DFT results

HSE06+BSE gives KCaBr3 [Cmcm] a refractive index at 589 nm including excitonic effects of 1.906.
r²SCAN+rVV10 gives CdI2-type silicon disulfide (under +3.6% shear between [11-20] and [0001]) a ΔE vs. the undeformed cell of 0.718 meV/atom and a shear stress of 0.347 GPa.
LDA (VWN) gives Ti3NbW2Al2 [I4mm] (remark: doubtful: it includes the strain energy of another functional's geometry) a formation energy referenced to the P4/mmm phases of Ti2WAl and Nb2WAl of -17.41 meV/atom.
GFN1-xTB (tight binding) predicts that Ga4InAs5 [No. 119] has a C44 of 29.71 GPa, a polycrystalline Poisson's ratio ν (Hill average) of 0.311, a Vickers hardness (empirical model) of 3.855 GPa, a polycrystalline longitudinal elastic wave velocity v_l of 4.208 km/s, a polycrystalline transverse sound velocity of 2.203 km/s and an elastic Debye temperature θ_D of 253.4 K.
hybrid DFT (HSE06) predicts that Sr2NiZnN [No. 123] has a C33 of 136.7 GPa, a C44 of 28.40 GPa, a polycrystalline Poisson's ratio ν (Hill average) of 0.330, a polycrystalline longitudinal elastic wave velocity v_l of 4.215 km/s, a polycrystalline transverse sound velocity of 2.125 km/s and an elastic Debye temperature θ_D of 256.4 K.
DFT (r2SCAN) gives CaIrCu [No. 74] an atomic volume of 17 A^3/atom.
rev-vdW-DF2 predicts that PtPd2Cd [No. 123] has a lowest optical phonon frequency at Γ (imaginary shown as negative) of 111.2 1/cm.
r²SCAN+D3(BJ) gives Cd5S3SeTe [No. 44] (remark: doubtful) an orientationally averaged effective hole mass (harmonic average) of 0.610 m_e.
LAK predicts that HgCd4Se4Te [Imm2] has a calculated minimum direct band gap of 0.774 eV.
PET-MAD-S 1.6+D3(BJ) (machine-learned potential) gives HfPtSi [No. 216] (pressure: 7.5 GPa) an average κ_L at 300 K of 42.09 W/(m·K) and an average lattice thermal conductivity of the isotopically pure crystal at 300 K of 43.95 W/(m·K).
DFT (PBEsol) gives Ca4GeSe5 [No. 79] a lowest optical phonon frequency at Γ (imaginary shown as negative) of 76.54 1/cm, an average high-frequency dielectric constant of 7.562, an average κ_L at 300 K of 3.688 W/(m·K), a κ_ph(300 K) perpendicular to the c axis of 3.548 W/(m·K), a c-axis component of the lattice thermal conductivity tensor at 300 K of 3.970 W/(m·K) and an average lattice thermal conductivity of the isotopically pure crystal at 300 K of 3.759 W/(m·K).
DFT (PBEsol) predicts that BaSrHf2O6 [No. 146] has a polycrystalline transverse sound velocity of 2.558 km/s and an elastic Debye temperature θ_D of 344.5 K.